ωB97X-D3(BJ) predicts that the transition state of the gas-phase protolysis Al(CH3CH(CH3)O)(CH3)2 + HCOOH → Al(CH3CH(CH3)O)(HCOO)(CH3) + CH4 (singlet path) has a magnitude of the imaginary wavenumber of 854 cm^-1 and a Hirshfeld fragment charge (first reactant) of -0.06 e.